Relaxed structures from a DFT study of Ir on Al's site in InAlP2 (P-4m2)

They can include metastable forms and reference structures, such as a clean host or a free molecule. Learned potentials proposed many of the starting structures, and made any amorphous part.

A periodic cell (Al11In12IrP24, charge +2), relaxed in DD-RSH-CAM:
48
Lattice="-4.0164 -8.0328 -5.6938 4.0164 -8.0328 5.6938 -8.0328 4.0164 5.6938" pbc="T T T"
Ir -2.013 -6.011 -2.854
Al -6.026 -6.008 -2.793
P -2.012 -12.024 -1.553
P -6.04 -8.038 -1.574
P -2.034 -7.926 -1.647
P -2.016 -4.089 -1.65
P -6.026 -3.982 -1.55
In -4.067 -8.007 0.002
In -8.053 -4.036 -0.007
In -4.047 -4.035 0.014
P -3.999 -10.024 1.526
P -0.021 -10.015 1.534
P -8.025 -6.017 1.547
P -4.047 -2.007 1.53
P -0.042 -2.005 1.53
P 0.098 -14.032 1.61
P -4.012 -6.023 1.552
P -0.011 -6.015 1.562
P -8.144 -1.992 1.619
Al -6.012 -10.02 2.82
Al -2.019 -10.015 2.844
Al -10.053 -6.033 2.768
Al -6.022 -6.02 2.841
Al -2.041 -2.016 2.842
Al -2.02 -6.024 2.863
Al -6.022 -2.008 2.89
P -6.004 -12.027 4.115
P -6.017 -8.027 4.125
P 2.013 -8.03 4.146
P -6.026 -4.021 4.131
P -2.015 -4.011 4.129
P -6.015 0.017 4.12
P -2.01 -8.036 4.155
In -8.012 -7.978 5.658
In -4.036 -7.976 5.68
In 0.001 -8.018 5.696
In -8.012 -3.971 5.679
In -4.009 -3.994 5.687
In -0.011 -4.003 5.682
In -8 -0.019 5.682
In -4.018 -0.002 5.699
P -3.981 -6.003 7.245
P 0.049 -6.006 7.233
P -4.014 -1.999 7.248
Al -6.011 -5.985 8.463
Al -1.965 -6.009 8.53
Al -6.018 -1.996 8.522
In -3.979 -4.037 11.351

A periodic cell (Al11In12IrP24, charge +1, net moment 1 μB), relaxed in DD-RSH-CAM:
48
Lattice="-4.0164 -8.0328 -5.6938 4.0164 -8.0328 5.6938 -8.0328 4.0164 5.6938" pbc="T T T"
Al -6.1 -6.01 -2.81
P -2.028 -7.888 -1.663
P -2.013 -4.133 -1.669
P -2.005 -12.014 -1.554
P -6.042 -8.036 -1.57
P -6.047 -3.986 -1.551
In -4.023 -12.028 -0.011
In -8.03 -8.028 0.012
In -4.031 -8.003 -0.035
In -8.042 -3.993 0.031
In -4.02 -4.042 -0.034
P -4.012 -10.012 1.525
P -0.027 -10.013 1.525
P -4.016 -6.023 1.538
P 0 -6.017 1.545
P -3.983 -2.022 1.508
P -0.014 -2.013 1.519
P -8.015 -6.011 1.556
P -0.023 -14.038 1.653
P -8.02 -1.986 1.666
Ir -10.046 -1.997 2.728
Al -6.013 -10.019 2.843
Al -2.024 -10.017 2.84
Al -10.043 -6 2.787
Al -2.014 -6.023 2.842
Al -2.004 -2.015 2.838
Al -6.01 -6.023 2.855
Al -5.942 -2.004 2.869
P -2.019 -8.028 4.147
P 2.013 -8.04 4.141
P -6.011 -4.013 4.136
P -2.009 -4.016 4.127
P -6.009 0.013 4.131
P -6.014 -12.019 4.152
P -6.018 -8.028 4.156
In -8.038 -3.977 5.647
In -8.031 -0.019 5.649
In -8.02 -12.033 5.695
In -8.026 -8.018 5.697
In -4.021 -8.013 5.714
In -0.004 -8.022 5.688
In -4.003 -3.998 5.695
P -0.023 -6.005 7.227
P -4.005 -6.006 7.251
P -4.012 -1.997 7.257
Al -6.032 -6.021 8.481
Al -6.023 -1.997 8.531
Al -2.004 -6.001 8.554

A periodic cell (Al11In12IrP24), relaxed in DD-RSH-CAM:
48
Lattice="-4.0164 -8.0328 -5.6938 4.0164 -8.0328 5.6938 -8.0328 4.0164 5.6938" pbc="T T T"
In -4.036 -7.992 -5.645
Al -6.175 -6.018 -2.813
P -2.013 -7.854 -1.697
P -2.017 -4.193 -1.696
P -6.052 -8.046 -1.563
P -2.006 -12.019 -1.546
P -6.071 -3.997 -1.543
In -3.996 -7.996 -0.074
In -4 -4.072 -0.068
In -0.016 -12.076 0.048
In -4.024 -12.036 0.002
In -8.02 -8.036 0.041
In -8.028 -3.969 0.085
P -4.023 -10.003 1.52
P -0.04 -10.009 1.519
P -4.014 -6.038 1.545
P 0.002 -6.028 1.543
P -3.926 -2.046 1.492
P 0.015 -2.038 1.508
P -7.994 -6.022 1.581
P -0.125 -14.046 1.707
P -7.926 -2 1.739
Ir -10.051 -2.007 2.605
Al 1.973 -10.076 2.812
Al -2.034 -10.032 2.839
Al -10.03 -5.985 2.808
Al -2.009 -6.032 2.845
Al 2.001 -6.024 2.848
Al -1.968 -2.019 2.831
Al -6.008 -10.028 2.874
Al -5.993 -6.042 2.887
Al -5.864 -2.02 2.862
P 2.004 -8.055 4.146
P -2.006 -4.019 4.133
P -6.021 -12.019 4.2
P -6.013 -8.047 4.205
P -2.03 -8.041 4.151
P -5.981 -4.022 4.154
P -5.985 -0.007 4.15
In -8.057 -3.98 5.618
In -8.056 -0.042 5.617
In -0.012 -8.031 5.694
In -3.991 -4.021 5.723
In -4.001 -8.062 5.77
P -0.093 -6.014 7.24
P -4.029 -6.02 7.279
P -4.007 -2.013 7.282
Al -2.042 -6.006 8.596

A periodic cell (Al11In12IrP24, charge -1, net moment 1 μB), relaxed in DD-RSH-CAM:
48
Lattice="-4.0164 -8.0328 -5.6938 4.0164 -8.0328 5.6938 -8.0328 4.0164 5.6938" pbc="T T T"
In -4.036 -7.974 -5.603
Al -6.168 -6.022 -2.825
P -2.007 -7.948 -1.732
P -2.021 -4.112 -1.732
P -6.041 -8.049 -1.558
P -1.997 -12.062 -1.54
P -6.077 -4.01 -1.534
In -3.956 -8.033 -0.097
In -3.97 -4.049 -0.097
In -4.018 -12.042 0.005
In -8.016 -8.043 0.034
In -0.015 -12.097 0.082
In -8.02 -3.962 0.116
P -4.03 -10.014 1.54
P -0.028 -10.013 1.536
P -4.008 -6.044 1.509
P -0.003 -6.033 1.503
P -3.919 -2.046 1.504
P 0.03 -2.045 1.518
P -8 -6.04 1.586
P -0.124 -14.047 1.719
P -7.921 -2.01 1.747
Ir -10.049 -2.013 2.639
Al -2.028 -10.043 2.849
Al -10.03 -6.034 2.85
Al -2.007 -6.041 2.818
Al 1.988 -6.032 2.841
Al -1.954 -2.021 2.833
Al -6.013 -10.041 2.896
Al 1.971 -10.039 2.857
Al -5.983 -6.055 2.873
Al -5.87 -2.024 2.857
P -2.044 -8.036 4.149
P -2.002 -4.032 4.128
P -6.023 -12.031 4.226
P -6.011 -8.048 4.216
P 2.014 -8.025 4.161
P -5.987 -4.034 4.152
P -5.998 -0.013 4.16
In -8.09 -4.019 5.597
In -8.1 -0.016 5.594
In -0.016 -8.038 5.691
In -3.992 -4.034 5.718
In -4.001 -8.09 5.804
P -0.107 -6.021 7.243
P -4.039 -6.022 7.285
P -4.006 -2.022 7.28
Al -2.053 -6.009 8.607

A periodic cell (Al11In12IrP24, charge -2, net moment 2 μB), relaxed in DD-RSH-CAM:
48
Lattice="-4.0164 -8.0328 -5.6938 4.0164 -8.0328 5.6938 -8.0328 4.0164 5.6938" pbc="T T T"
Al -6.102 -6.024 -2.868
Al -2.002 -9.975 -2.802
P -2 -7.89 -1.668
P -2.006 -4.152 -1.671
P -2.014 -12.035 -1.566
P -6.026 -4.029 -1.555
P -6.022 -8.025 -1.542
In -3.934 -8.035 -0.062
In -0.076 -8.047 -0.052
In -3.941 -4.017 -0.066
In -0.078 -3.992 -0.06
In -0.032 -12.098 0.049
In -4.011 -12.039 0.008
In -8.023 -8.018 0.024
In -0.034 -16.005 0.054
In -7.996 -3.957 0.061
P -0.006 -10.042 1.548
P -4.016 -6.029 1.529
P -0.003 -6.016 1.514
P -3.939 -2.02 1.545
P 0.037 -2.001 1.545
P -0.095 -14.05 1.625
P -4.03 -10.025 1.563
P -8.019 -6.013 1.582
P -7.946 -2.011 1.649
Ir -10.05 -2.007 2.616
Al -2.007 -10.055 2.848
Al -2.003 -6.024 2.819
Al 1.981 -6.023 2.843
Al -5.939 -2.008 2.834
Al -1.954 -1.995 2.848
Al 1.977 -10.1 2.894
Al -6.022 -10.046 2.889
Al -6.001 -6.033 2.87
P -2.02 -8.027 4.124
P 1.999 -8.039 4.128
P -2.006 -4.018 4.141
P -6.028 -12.042 4.2
P -6.022 -8.04 4.187
P -6.019 -4.014 4.155
P -6.019 -0.006 4.164
In -0.007 -8.041 5.689
In -4.016 -4.034 5.713
In -3.994 -8.095 5.757
P -0.089 -6.024 7.244
P -4.048 -6.036 7.271
P -4.015 -2.011 7.267
Al -2.055 -6.016 8.585

A periodic cell (Al11In12IrP24, charge -3, net moment 1 μB), relaxed in DD-RSH-CAM:
48
Lattice="-4.0164 -8.0328 -5.6938 4.0164 -8.0328 5.6938 -8.0328 4.0164 5.6938" pbc="T T T"
Al -6.039 -6.008 -2.917
Al -2.003 -10.054 -2.805
P -1.996 -8.011 -1.699
P -2.016 -4.033 -1.708
P -2.012 -12.083 -1.568
P -6.015 -8.009 -1.567
P -6.036 -4.026 -1.574
In -0.085 -8.062 -0.084
In -3.918 -8.043 -0.096
In -3.938 -3.987 -0.103
In -0.098 -3.962 -0.099
In -4.014 -12.038 -0.001
In -8.021 -8.012 -0.008
In -0.029 -15.959 0.098
In -0.031 -12.119 0.077
In -7.988 -3.932 0.079
P -0.002 -10.032 1.545
P -4.008 -6.019 1.491
P -0.012 -6.006 1.468
P -3.961 -2.007 1.543
P 0.035 -1.998 1.538
P -4.042 -10.023 1.56
P -8.017 -6.022 1.566
P 0.032 -14.031 1.688
P -8.055 -2.014 1.686
Al -2.007 -10.051 2.836
Al -5.995 -6.038 2.846
Al -2.001 -6.026 2.787
Al 1.972 -6.023 2.81
Ir -10.033 -2.009 2.841
Al -5.998 -2.001 2.782
Al -1.961 -1.983 2.83
Al -6.025 -10.047 2.897
Al 1.976 -10.014 2.898
P -2.03 -8.017 4.109
P 2.007 -7.983 4.142
P -6.022 -4.009 4.123
P -2.008 -4.017 4.117
P -6.027 -0.004 4.139
P -6.033 -12.039 4.211
P -6.021 -8.035 4.187
In -0.017 -8.03 5.68
In -4.022 -4.033 5.688
In -3.995 -8.119 5.782
P -0.076 -6.016 7.244
P -4.01 -2.006 7.244
P -4.051 -6.023 7.259
Al -2.057 -6.001 8.578

A periodic cell (Al11In12IrP24, charge +4), relaxed in DD-RSH-CAM:
48
Lattice="-4.0164 -8.0328 -5.6938 4.0164 -8.0328 5.6938 -8.0328 4.0164 5.6938" pbc="T T T"
Al -6.045 -6.029 -2.766
Ir -2.023 -6.021 -2.835
P -2.024 -7.94 -1.661
P -2.023 -4.097 -1.653
P -2.02 -12.049 -1.545
P -6.021 -8.052 -1.545
P -5.995 -3.985 -1.535
In -8.05 -4.068 -0.059
In -4.056 -8.009 0.024
In -4.039 -4.049 0.046
P -3.979 -10.04 1.532
P -4.031 -2.008 1.545
P -0.01 -10.055 1.554
P -8.043 -6.008 1.564
P -4.019 -6.035 1.58
P -0.019 -6.027 1.587
P -0.046 -1.995 1.569
P 0.102 -14.048 1.685
P -8.168 -2 1.702
Al -6 -10.02 2.803
Al -2.009 -10.027 2.847
Al -10.064 -6.056 2.797
Al -6.027 -6.03 2.843
Al -2.029 -6.028 2.875
Al 2.009 -6.027 2.851
Al -5.989 -2.011 2.913
Al -2.045 -2.028 2.865
P -6.005 -12.024 4.095
P -6.028 -8.041 4.113
P -6.051 -4.035 4.133
P -6.037 0.025 4.121
P -1.988 -8.052 4.169
P 2.006 -8.04 4.15
P -2.014 -4.024 4.155
In -8.017 -7.993 5.634
In -4.034 -7.967 5.621
In 0.013 -8.023 5.707
In -8.016 -3.989 5.7
In -4.022 -4.006 5.669
In -0.008 -4.012 5.687
In -8.009 -0.018 5.697
In -4.027 -0.018 5.678
P 0.063 -6.011 7.241
P -3.983 -6.042 7.271
P -4.021 -2.012 7.259
Al -6.018 -5.996 8.488
Al -1.945 -6.012 8.526
In -3.983 -4.065 11.322

A periodic cell (Al11In12IrP24, charge -4), relaxed in DD-RSH-CAM:
48
Lattice="-4.0164 -8.0328 -5.6938 4.0164 -8.0328 5.6938 -8.0328 4.0164 5.6938" pbc="T T T"
Al -5.964 -6.022 -2.941
Al -2.01 -9.977 -2.771
P -1.974 -7.932 -1.653
P -2.038 -12.057 -1.597
P -5.974 -4.056 -1.582
P -1.987 -4.097 -1.648
P -5.99 -7.997 -1.534
In -3.88 -8.047 -0.054
In -3.9 -3.973 -0.06
In -0.058 -12.16 0.05
In -4.011 -12.049 0.008
In -0.109 -8.082 -0.015
In -8.026 -8.001 -0.006
In -7.963 -3.921 0.032
In -0.101 -3.929 -0.037
In -0.055 -15.952 0.058
P -4.017 -6.015 1.524
P -0.017 -5.997 1.496
P 0.099 -14.053 1.645
P 0.021 -10.094 1.554
P -4.035 -10.049 1.585
P -8.036 -5.997 1.563
P -3.987 -1.991 1.591
P 0.036 -1.945 1.571
P -8.112 -2.036 1.656
Al -1.98 -10.082 2.837
Al -2.001 -6.029 2.802
Al 1.964 -6.023 2.819
Ir -10.033 -1.998 2.839
Al -6.062 -2 2.783
Al -6.025 -10.065 2.901
Al 1.983 -10.095 2.921
Al -6.018 -6.032 2.853
Al -1.965 -1.964 2.855
P -2.005 -8.034 4.092
P 1.98 -8.017 4.102
P -6.061 -4.007 4.141
P -2.016 -4.013 4.134
P -6.038 -12.063 4.194
P -6.037 -8.042 4.172
P -6.047 -0.007 4.155
In -3.994 -8.163 5.747
In -0.009 -8.044 5.687
In -4.047 -4.047 5.693
P -4.056 -6.062 7.245
P -4.013 -2.01 7.245
P -0.049 -6.029 7.255
Al -2.056 -6.022 8.562

A periodic cell (Al11In12IrP24, charge +3, net moment 1 μB), relaxed in DD-RSH-CAM:
48
Lattice="-4.0164 -8.0328 -5.6938 4.0164 -8.0328 5.6938 -8.0328 4.0164 5.6938" pbc="T T T"
Al -6.041 -6.012 -2.783
Ir -2.024 -6.01 -2.848
P -2.031 -7.927 -1.656
P -2.017 -4.087 -1.651
P -2.017 -12.031 -1.553
P -6.032 -8.04 -1.567
P -6.013 -3.977 -1.548
In -4.065 -8.004 0.008
In -8.049 -4.045 -0.039
In -4.046 -4.036 0.027
P -3.989 -10.026 1.523
P -0.016 -10.027 1.54
P -4.039 -2.003 1.532
P -0.045 -1.995 1.544
P 0.096 -14.034 1.643
P -8.034 -6.008 1.554
P -4.012 -6.025 1.557
P -0.015 -6.016 1.568
P -8.156 -1.99 1.663
Al -6.002 -10.016 2.807
Al -2.016 -10.015 2.841
Al -10.06 -6.039 2.78
Al -6.019 -6.018 2.835
Al -2.045 -2.016 2.849
Al -2.025 -6.021 2.863
Al -6.002 -2.005 2.899
P -6.002 -12.022 4.1
P -6.021 -8.028 4.11
P 2.007 -8.029 4.146
P -6.036 -4.024 4.127
P -2.014 -4.013 4.134
P -6.021 0.026 4.116
P -2 -8.038 4.155
In -8.013 -7.975 5.637
In -4.034 -7.968 5.642
In 0.004 -8.017 5.699
In -8.011 -3.974 5.682
In -4.013 -3.993 5.669
In -0.011 -4.001 5.681
In -7.999 -0.013 5.684
In -4.02 -0.004 5.681
P 0.054 -6.003 7.23
P -3.983 -6.015 7.255
P -4.017 -2 7.252
Al -6.016 -5.985 8.474
Al -1.953 -6.007 8.523
Al -6.023 -1.998 8.529
In -3.98 -4.047 11.328

A periodic cell (Al11In12IrP24, net moment 2 μB), relaxed in DD-RSH-CAM:
48
Lattice="-4.0164 -8.0328 -5.6938 4.0164 -8.0328 5.6938 -8.0328 4.0164 5.6938" pbc="T T T"
In -4.008 -7.996 -5.641
Al -6.074 -6.017 -2.816
Ir -2.012 -6.021 -2.846
P -2.019 -8.027 -1.692
P -2.026 -4.014 -1.686
P -6.036 -8.048 -1.564
P -1.999 -12.069 -1.534
P -6.053 -4 -1.54
In -3.994 -8.03 -0.058
In -4 -4.031 -0.05
In 0.01 -12.063 0.044
In -4.022 -12.042 0.002
In -8.024 -8.04 0.011
In -8.035 -3.992 0.066
P -4.022 -10.019 1.538
P -0.022 -10.012 1.537
P -4.008 -6.036 1.519
P -0.007 -6.029 1.519
P -3.995 -2.026 1.52
P -0.003 -2.032 1.526
P -8.01 -6.037 1.565
P 0.003 -14.039 1.679
P -8.045 -2.007 1.681
Al -2.024 -10.032 2.847
Al -10.038 -6.079 2.815
Al -2.011 -6.034 2.832
Al -2 -2.019 2.831
Al -6.018 -10.036 2.867
Al -5.998 -6.041 2.856
Al -5.972 -2.014 2.86
P -6.008 -4.025 4.138
P -2.003 -4.023 4.125
P -6.014 -0.001 4.143
P -6.02 -12.034 4.182
P -6.011 -8.039 4.175
P -2.033 -8.034 4.152
P 2.017 -8.005 4.164
In -8.064 -4.01 5.627
In -8.07 -0.011 5.629
In -0.011 -8.027 5.693
In -3.999 -4.018 5.696
In -4.018 -8.048 5.76
P -0.022 -6.017 7.246
P -4.01 -6.008 7.266
P -4.01 -2.014 7.256
Al -6.037 -5.965 8.516
Al -6.033 -2.008 8.527
Al -2.009 -6.009 8.571

A periodic cell (Al11In12IrP24, charge -2), relaxed in DD-RSH-CAM:
48
Lattice="-4.0164 -8.0328 -5.6938 4.0164 -8.0328 5.6938 -8.0328 4.0164 5.6938" pbc="T T T"
In -4.027 -7.925 -5.563
P -4.044 -5.987 -3.938
Al -6.111 -5.994 -2.871
Ir -2.007 -6.012 -2.845
P -2.009 -8.064 -1.79
P -2.03 -3.963 -1.782
P -6.034 -8.026 -1.588
P -6.085 -3.994 -1.552
P -1.987 -12.098 -1.533
In -3.931 -8.032 -0.145
In -3.958 -4.008 -0.142
In -4.019 -12.029 -0.006
In -8.01 -8.027 -0.001
In -0.001 -12.097 0.112
In -8.015 -3.93 0.131
P -0.012 -6.016 1.45
P -4.04 -9.995 1.528
P -0.028 -9.977 1.526
P -3.997 -6.027 1.463
P -3.939 -2.023 1.494
P 0.031 -2.04 1.503
P -7.995 -6.041 1.568
P -8.009 -2.001 1.762
Al -2.031 -10.025 2.835
Al -10.029 -6.111 2.842
Al -5.971 -6.046 2.845
Al -2.003 -6.031 2.783
Al 1.977 -6.015 2.809
Al -5.927 -2.006 2.804
Al -1.958 -1.999 2.807
Al -6.018 -10.029 2.892
Al 1.967 -9.929 2.857
P -2.057 -8.013 4.136
P -5.989 -4.017 4.12
P -1.997 -4.018 4.099
P -6.002 0.001 4.135
P -6.029 -12.013 4.231
P -6.007 -8.032 4.208
P 2.024 -7.952 4.172
In -8.114 -4.022 5.546
In -8.127 0.021 5.543
In -0.024 -8.012 5.677
In -3.992 -4.021 5.686
In -4.005 -8.094 5.83
P -0.095 -6.001 7.242
P -4.04 -5.989 7.273
P -4.006 -2.008 7.252
Al -2.054 -5.982 8.599

A periodic cell (Al11In12IrP24, charge -1, net moment 3 μB), relaxed in DD-RSH-CAM:
48
Lattice="-4.0164 -8.0328 -5.6938 4.0164 -8.0328 5.6938 -8.0328 4.0164 5.6938" pbc="T T T"
Al -6.005 -6.026 -2.869
Al -2.009 -10.019 -2.829
Ir -2.01 -6.023 -2.848
P -2.014 -12.049 -1.563
P -2.008 -7.993 -1.587
P -6.01 -4.027 -1.561
P -2.01 -4.048 -1.59
P -6.02 -8.027 -1.55
In -0.009 -16.031 0.016
In -0.011 -12.075 0.011
In -4.014 -12.046 0.003
In -8.033 -8.025 0.001
In -3.983 -8.037 -0.015
In -0.035 -8.047 -0.013
In -8.01 -3.985 0.014
In -3.983 -4.006 -0.015
In -0.036 -3.993 -0.016
P -4.02 -6.024 1.545
P -0.002 -6.019 1.533
P 0.034 -14.05 1.579
P 0.004 -10.053 1.552
P -4.021 -10.039 1.563
P -8.036 -6.015 1.553
P -8.068 -2.012 1.588
P -4.013 -2.006 1.562
P 0.006 -1.991 1.555
Al -2 -10.05 2.848
Al -6.025 -6.025 2.849
Al -2.006 -6.024 2.833
Al 1.996 -6.025 2.838
Al -6.04 -2.005 2.833
Al -1.999 -1.999 2.849
Al 2.006 -10.058 2.861
Al -6.024 -10.046 2.865
P -6.023 -8.032 4.148
P -2.009 -8.03 4.128
P 2.004 -8.031 4.134
P -6.036 -4.013 4.14
P -2.01 -4.017 4.139
P -6.034 -0.001 4.146
P -6.022 -12.054 4.157
In -4.008 -8.069 5.712
In -0.001 -8.036 5.693
In -4.025 -4.022 5.694
P -4.021 -6.033 7.244
P -0.009 -6.025 7.247
P -4.015 -2.008 7.249
Al -2.017 -6.024 8.549
